Computed values

formula & case & theory & remark & energy to split into adsorbed clusters of 3 and 3 atoms [eV] \\
\hline
supported Cu_6 cluster on 1L PtSe$_2$ (1T polytype) & lowest total energy among the structures sampled, no cluster-surface reaction & PBEsol & the same calculation in r2SCAN+rVV10 missed its lab check; rests on an intact structure that is metastable against reacting with the surface & 2.23 \\